Compound, Space group, Case, Method, Result
TiAlNb2C4, P-1, -, DFT-r2SCAN, unit-cell edge length a 3.108 angstrom; lattice parameter b 5.355 angstrom; c-axis lattice parameter 5.397 angstrom
V2MoCo, Fm-3m, "Ti substituting for V, 1 in 16", DFT-PBEsol, unit-cell edge length a 5.892 angstrom; average bond length at the dopant site (8 nearest neighbors) 2.572 angstrom; ΔV_atom/V_atom 0.470 %
LaY2RhPd2Sn3, #38, -, DFT-r2SCAN, unit-cell edge length a 4.056 angstrom; lattice parameter b 13.07 angstrom; c-axis lattice parameter 7.564 angstrom; D_calc 8.191 g/cm^3; mean NN distance 2.868 angstrom; shortest interatomic distance d_min 2.736 angstrom
CdHgSTe, #24, -, DFT-r2SCAN, unit-cell edge length a 6.249 angstrom; lattice parameter b 6.259 angstrom; c-axis lattice parameter 12.39 angstrom
monoclinic lanthanum orthotantalate, -, "Sn_Ta defect, x_Sn = 12.5%", DFT-r2SCAN, unit-cell edge length a 7.717 angstrom; lattice parameter b 5.558 angstrom; c-axis lattice parameter 7.830 angstrom; average bond length at the dopant site (6 nearest neighbors) 2.054 angstrom; ΔV_atom/V_atom 0.479 %
Ni7GaP2, #139, -, DFT-r2SCAN, unit-cell edge length a 3.606 angstrom; c-axis lattice parameter 17.54 angstrom; D_calc 7.899 g/cm^3; mean NN distance 2.274 angstrom; shortest interatomic distance d_min 2.195 angstrom
Ta3Al2C, P4132, "Be substituting for Al, 6.25% Be", DFT-r2SCAN, unit-cell edge length a 7.047 angstrom; average bond length at the dopant site (12 nearest neighbors) 2.827 angstrom; ΔV_atom/V_atom -0.505 %
L12 Fe3Ge, -, "Bi_Fe defect, x_Bi = 8.33%", DFT-r2SCAN, unit-cell edge length a 3.787 angstrom; average bond length at the dopant site (12 nearest neighbors) 2.796 angstrom; ΔV_atom/V_atom 10.20 %
TaMoSe3Te, -, "Ga substituting for Mo (next to 3 Se and 3 Te) in a sheet, 1 in 6", DFT-r2SCAN, unit-cell edge length a 3.468 angstrom; lattice parameter b 11.96 angstrom; thickness between the outermost atoms 4.441 angstrom; areal strain based on area per atom 1.037 %
wolframite-type zinc molybdenum oxide, -, "Ga_Zn defect, 1/4 substitution", DFT-r2SCAN, unit-cell edge length a 4.636 angstrom; lattice parameter b 5.696 angstrom; c-axis lattice parameter 4.885 angstrom; average bond length at the dopant site (6 nearest neighbors) 2.012 angstrom; ΔV_atom/V_atom -1.343 %
high-pressure clinoenstatite (magnesium metasilicate), #15, "As_Si defect, 1/8 substitution", DFT-HSE06, unit-cell edge length a 9.475 angstrom; lattice parameter b 8.859 angstrom; c-axis lattice parameter 5.159 angstrom; average bond length at the dopant site (4 nearest neighbors) 1.833 angstrom; ΔV_atom/V_atom 2.862 %
Y6Ga2Al, #189, -, DFT-r2SCAN, unit-cell edge length a 7.942 angstrom; c-axis lattice parameter 4.436 angstrom
SrIrNiSb2, -, "(100) slab, film thickness ~11 Å, plane indexed on the ordered lattice", DFT-PBEsol, unit-cell edge length a 4.548 angstrom; lattice parameter b 10.25 angstrom; mean NN distance 2.658 angstrom; thickness between the outermost atoms 9.707 angstrom
CaLa4Te5, #139, -, DFT-r2SCAN, unit-cell edge length a 4.572 angstrom; c-axis lattice parameter 32.44 angstrom; D_calc 6.041 g/cm^3; mean NN distance 3.206 angstrom; shortest interatomic distance d_min 3.157 angstrom
InAl3P2Sb2, #35, -, DFT-r2SCAN, unit-cell edge length a 8.328 angstrom; lattice parameter b 8.392 angstrom; c-axis lattice parameter 5.935 angstrom
Ga2AlBAs4, #8, "S_As defect (site 1 of 4), 1/36 substitution", DFT-r2SCAN, unit-cell edge length a 12.73 angstrom; lattice parameter b 3.862 angstrom; c-axis lattice parameter 6.706 angstrom; average bond length at the dopant site (4 nearest neighbors) 2.417 angstrom; ΔV_atom/V_atom -0.157 %